Simulation summary

At the r²SCAN+rVV10 level, the ligand transfer F* + PCl3 → Cl* + PFCl2, which hands Cl to a top Si atom (originally bonded to 3 O and 1 F) on F-covered α-cristobalite SiO₂(101), 4.9 F per nm² (1.63 nm² slab cell) shows a ΔZPE of activation from the adsorbed state of -0.03 eV, a zero-point contribution to the energy of the transition state above the separated reactants of -0.02 eV, a zero-point energy change upon adsorption prior to reaction of 0.01 eV and a ZPVE correction to ΔE_rxn (separated products relative to separated reactants) of -0.01 eV.